Simulation summary

BEEF-vdW on rescaled rev-vdW-DF2 geometries predicts that near-surface O diffusion into the Si-terminated TaSi2(10-12) slab (10 O adatoms per cell (9.8 per nm²), the least tightly bound one going from its lowest-energy adsorbed state to its lowest-energy absorbed state up to 2.15 Å deep, the rest staying on the surface) (remark: not checked against measurements; metastable, as a structure with one of the layer's atoms under the surface lies lower; a whole plane shifted sideways, so it may depend on the slab's size) has an overall activation energy (no ZPE) of 2.21 eV.